clean (111) surface of palladium, surface Pd atom (bonded to 9 Pd, and to O of the adsorbate; level with the adsorbate-free surface's top heavy atom) beside intact adsorbed Mo(CO)6, θ = 0.95 nm⁻² | PBEsol ΔSCF on r2SCAN+rVV10 geometries (remark: its lab check passed, but had no case like this; at best metastable, as a reacted form is lower) | E_B(Pd 3d5/2) (E_F = 0, calibrated to one experimental line) 334.92 eV | Pd 3d5/2 binding energy shift relative to the substrate peak -0.16 eV